hexagonal InAuZr (space group P6$_{3}$/mmc, no. 194) / PET-OMAD-S (machine-learned potential) / average volume per atom 19.9 Å3/atom
rhombohedral HgPAs (space group R3m, no. 160) / PET-OMat-S (machine-learned potential) (remark: doubtful: it relaxed to a cell whose proportions differ from the given one's by over 8%) / average volume per atom 27.9 Å3/atom
rhombohedral Tl$_{4}$Sr$_{2}$BaO$_{9}$ (space group R32, no. 155) / r2SCAN meta-GGA / average volume per atom 16.3 Å3/atom
tetragonal Ga$_{5}$N$_{2}$As$_{3}$ (space group I$\bar{4}$m2, no. 119) / PET-OMat-S (machine-learned potential) / average volume per atom 18.2 Å3/atom